DFT results

DFT (PBE) run on Hf2TiNb2N5 (space group Immm, No. 71) finished: theoretical band gap = 0.0 eV
PBE+D4 run on AlB3P4 (space group Imm2) finished: theoretical band gap = 0.6 eV
r2SCAN meta-GGA run on Cd4SSe2Te (space group Pm, No. 6), +1% biaxial strain parallel to (001) finished: theoretical band gap = 0.7 eV
GW (G0W0@PBE) run on cubic ZrO2 (space group Fm-3m) finished: theoretical band gap = 4.8 eV [lab value: band gap 5.8 eV (cubic fluorite, indirect)]